First-principles data

intermetallic HfNb₂Rh₆Zn₃ in Immm, #71 was studied in PBEsol, where its volume equals 14.6 Å³ per atom. ordered Ta₀.₇₅Nb₀.₂₅Se₂ in R-3m, #166 was studied in r²SCAN+D3(BJ) (remark: without LO-TO splitting), where its highest zone-center phonon equals 286 cm⁻¹. Within r2SCAN, SrLu₂S₂H₄ in I4/mmm, #139 (remark: without LO-TO splitting) is found to have a highest zone-center phonon of 1136 cm⁻¹. CuGeSbTe in R3m, #160 (under +3.6% shear between [0001] and [11-20]) was studied in r2SCAN, where its density of states within about 0.2 eV of the Fermi level equals 0.180 states/eV per atom, its mean Fermi velocity equals 4.910 10⁵ m/s, its energy relative to the unstrained cell equals 2.692 meV/atom and its shear stress equals 0.875 GPa.